{"formula": "ordered Zn₀.₈Cd₀.₂S₀.₂Se₀.₄Te₀.₄", "sg": "Cm", "xc": "PBE", "crystal density [g/cm^3]": 5.169, "⟨dNN⟩ [Å]": 2.495, "lattice parameter along the a axis [Å]": 13.98, "unit-cell parameter b [Å]": 4.206, "c lattice constant [Å]": 10.31, "conventional unit cell angle β [°]": 119.8}
{"formula": "ordered Mg₀.₅Zn₀.₅SnO₃", "sg": "R3", "xc": "PBE", "crystal density [g/cm^3]": 5.943, "⟨dNN⟩ [Å]": 2.060, "lattice parameter along the a axis [Å]": 5.350, "c lattice constant [Å]": 14.30, "mean interatomic distance between zinc and its 3 nearest neighbouring atoms [Å]": 2.057, "mean interatomic distance between magnesium and its 3 nearest neighbouring atoms [Å]": 2.076}
{"formula": "beta-Ga2O3", "sg": "C2/m", "xc": "PBEsol", "crystal density [g/cm^3]": 5.884, "⟨dNN⟩ [Å]": 1.868, "lattice parameter along the a axis [Å]": 12.28, "unit-cell parameter b [Å]": 3.050, "c lattice constant [Å]": 5.813, "conventional unit cell angle β [°]": 103.7, "measured": "density 5.94 g/cm³ (β), a = 4.982, c = 13.433 Å (298 K, on the paper's own axes)"}
{"formula": "Nb₄C₄N", "sg": "Cm", "xc": "PBE", "crystal density [g/cm^3]": 6.652, "⟨dNN⟩ [Å]": 2.146, "lattice parameter along the a axis [Å]": 9.946, "unit-cell parameter b [Å]": 4.372, "c lattice constant [Å]": 7.027, "conventional unit cell angle β [°]": 134.9}
{"formula": "ordered Ba₀.₅Sr₀.₅Zr₀.₅Ti₀.₅O₃", "sg": "Pmmm", "xc": "PBE", "crystal density [g/cm^3]": 5.578, "⟨dNN⟩ [Å]": 2.181, "lattice parameter along the a axis [Å]": 4.115, "unit-cell parameter b [Å]": 5.767, "c lattice constant [Å]": 5.771, "mean interatomic distance between barium and its 12 nearest neighbouring atoms [Å]": 2.905}
{"formula": "Cs₂SnBr₂ClI₃", "sg": "Fmm2", "xc": "PBE", "crystal density [g/cm^3]": 4.033, "⟨dNN⟩ [Å]": 3.019, "lattice parameter along the a axis [Å]": 11.54, "unit-cell parameter b [Å]": 11.71, "c lattice constant [Å]": 11.71, "mean Cl NN distance [Å]": 2.493}
{"formula": "Bi3SbS2Te2Se2", "sg": "Cm", "xc": "r2SCAN+D3(BJ)", "crystal density [g/cm^3]": 6.857, "⟨dNN⟩ [Å]": 2.845, "lattice parameter along the a axis [Å]": 19.96, "unit-cell parameter b [Å]": 4.153, "c lattice constant [Å]": 7.199, "conventional unit cell angle β [°]": 95.91}
{"formula": "Ge4O2SeTe", "sg": "Pm", "xc": "r2SCAN+rVV10", "crystal density [g/cm^3]": 5.314, "⟨dNN⟩ [Å]": 2.212, "lattice parameter along the a axis [Å]": 4.706, "unit-cell parameter b [Å]": 3.589, "c lattice constant [Å]": 9.788, "conventional unit cell angle β [°]": 90.55}
{"formula": "Hf₃TiAuZn", "sg": "Cm", "xc": "PBEsol", "crystal density [g/cm^3]": 12.62, "⟨dNN⟩ [Å]": 2.823, "lattice parameter along the a axis [Å]": 11.51, "unit-cell parameter b [Å]": 3.156, "c lattice constant [Å]": 6.357, "conventional unit cell angle β [°]": 105.4}
{"formula": "RuO₂ (ruthenium(IV) oxide)", "sg": "P4₂/mnm", "xc": "PBEsol", "crystal density [g/cm^3]": 7.160, "lattice parameter along the a axis [Å]": 4.466, "c lattice constant [Å]": 3.094, "mean interatomic distance between ruthenium and its 6 nearest neighbouring atoms [Å]": 1.960, "measured": "density 6.97 g/cm³ (rutile), a = 4.49, c = 3.106 Å"}
{"formula": "NiAgIn4", "sg": "I422", "xc": "PBE", "crystal density [g/cm^3]": 8.200, "⟨dNN⟩ [Å]": 2.856, "mean interatomic distance between silver and its 10 nearest neighbouring atoms [Å]": 2.868, "mean interatomic distance between nickel and its 10 nearest neighbouring atoms [Å]": 2.868}
{"formula": "cubic perovskite KMgF3", "sg": "Pm-3m", "xc": "PBE", "crystal density [g/cm^3]": 3.007, "lattice parameter along the a axis [Å]": 4.051, "mean interatomic distance between magnesium and its 4 nearest neighbouring atoms [Å]": 2.026, "measured": "density 3.2 g/cm³, a = 3.989 Å (cubic perovskite)"}
{"formula": "ordered CdTe₀.₅S₀.₅", "sg": "P4̄m2", "xc": "LDA", "crystal density [g/cm^3]": 5.635, "⟨dNN⟩ [Å]": 2.592, "mean interatomic distance between sulfur and its 4 nearest neighbouring atoms [Å]": 2.540, "mean interatomic distance between tellurium and its 4 nearest neighbouring atoms [Å]": 2.748}
{"formula": "Bi₂O₂Te (bismuth oxytelluride)", "sg": "Fmmm", "xc": "PBEsol", "crystal density [g/cm^3]": 9.647, "⟨dNN⟩ [Å]": 2.548, "mean interatomic distance between tellurium and its 20 nearest neighbouring atoms [Å]": 3.647}
{"formula": "La₂YSe₃", "sg": "Immm", "xc": "PBEsol", "crystal density [g/cm^3]": 6.465, "⟨dNN⟩ [Å]": 2.915, "lattice parameter along the a axis [Å]": 4.164, "unit-cell parameter b [Å]": 5.928, "c lattice constant [Å]": 12.56, "mean interatomic distance between lanthanum and its 6 nearest neighbouring atoms [Å]": 2.989}
{"formula": "HfTa₃Se₅O₃", "sg": "Pmm2", "xc": "PBEsol", "crystal density [g/cm^3]": 8.367, "⟨dNN⟩ [Å]": 2.205, "lattice parameter along the a axis [Å]": 3.334, "unit-cell parameter b [Å]": 8.921, "c lattice constant [Å]": 7.768, "mean interatomic distance between oxygen and its 3 nearest neighbouring atoms [Å]": 2.093}